Simulation summary

A top Zr atom (originally bonded to 6 F) carrying 1 C2H5 (the surface has 1 F fewer) on β-ZrF4 (100) surface (1.54 nm² cell) was studied in r2SCAN+rVV10, where its Bader charge of the Zr atom equals 2.65 e, its sum of the Bader charges of the ligands equals -0.32 e, its outward displacement of the Zr atom equals 0.01 Å, its shortest bond length between the Zr atom and the surface equals 2.03 Å and its number of remaining Zr–surface bonds equals 5.
Within r2SCAN+rVV10, a top Zr atom (originally bonded to 6 O) carrying 4 CF3COO (the surface has 4 H on its O atoms) on bare monoclinic ZrO2(-111) (1.33 nm² cell) (remark: a state may be metastable) is found to have a Bader charge of the Zr atom of 2.74 e, a sum of the Bader charges of the ligands of -3.09 e, an outward displacement of the Zr atom of 0.28 Å, a shortest bond length between the Zr atom and the surface of 2.07 Å and a number of remaining Zr–surface bonds of 5.